First-principles data

Within PBEsol, rutile ZnF2 (P42/mnm) (-0.8% uniaxial strain along [100]) is found to have a frequency of the lowest Γ-point optical mode (negative values denote imaginary frequencies) of 56.04 cm^-1, a mean high-frequency relative permittivity of 2.574 and a n_avg (long-wavelength limit, mean over directions) of 1.604. In the lab, unstrained ZnF2 (rutile, P42/mnm) shows a refractive index of 1.497 (single crystal).
Within PBE, LiRhO2 (Fd-3m) is found to have a frequency of the lowest Γ-point optical mode (negative values denote imaginary frequencies) of 103.1 cm^-1.
Within r2SCAN, A15 Ta3Si (Pm-3n) is found to have a frequency of the lowest Γ-point optical mode (negative values denote imaginary frequencies) of -31.09 cm^-1.
Within PBEsol, AlGa2C2 (I4/mmm) is found to have a frequency of the lowest Γ-point optical mode (negative values denote imaginary frequencies) of -64.49 cm^-1.
Within PBE+D3(BJ), Pb3ZnO4 (P4mm) (+0.5% uniaxial deformation along [100]) is found to have a frequency of the lowest Γ-point optical mode (negative values denote imaginary frequencies) of 28.45 cm^-1, a mean high-frequency relative permittivity of 6.337 and a n_avg (long-wavelength limit, mean over directions) of 2.517.
Within PBE, ordered Cd0.5Hg0.5S0.5Te0.5 (P3m1) (uniaxially strained by +1% along [0001], zero transverse strain) is found to have a frequency of the lowest Γ-point optical mode (negative values denote imaginary frequencies) of 24.09 cm^-1.
ZnAgH2 (P4/mmm) was studied in PET-OMAD-S (machine-learned potential), where its frequency of the lowest Γ-point optical mode (negative values denote imaginary frequencies) equals -434.9 cm^-1.
2H-Si0.5Ge0.5 (-2.4% uniaxial deformation along [11-20]) was studied in Tersoff (force field), where its frequency of the lowest Γ-point optical mode (negative values denote imaginary frequencies) equals 126.6 cm^-1.
Within PET-OMAD-S (machine-learned potential), SbInS2Te (Imm2) is found to have a frequency of the lowest Γ-point optical mode (negative values denote imaginary frequencies) of -91.70 cm^-1.
Within PET-OMat-S+D3(BJ) (machine-learned potential), ordered InSe0.5S0.5 (R3m) is found to have a frequency of the lowest Γ-point optical mode (negative values denote imaginary frequencies) of 44.65 cm^-1.
Within PBE, an ultrathin sheet of Ga5AlSe6 (in-plane ε_xx = ε_yy = +0.75%) is found to have a frequency of the lowest Γ-point optical mode (negative values denote imaginary frequencies) of 53.77 cm^-1.
Within PBEsol, MgCaGe (F-43m) ((111)-plane biaxial strain: -3%, cell clamped out of plane) is found to have a frequency of the lowest Γ-point optical mode (negative values denote imaginary frequencies) of 217.1 cm^-1.